- Rb3KC4O4 in Amm2, #38: r2SCAN (remark: doubtful: the cell and its end members may not have kept one structure) energy relative to the composition-weighted average of KCO and RbCO in their I4/mmm forms 5.058 meV atom⁻¹
- RbK3C4O4 in Amm2: PBEsol (remark: doubtful: the cell and its end members may not have kept one structure) energy relative to the composition-weighted average of KCO and RbCO in their I4/mmm forms 4.967 meV atom⁻¹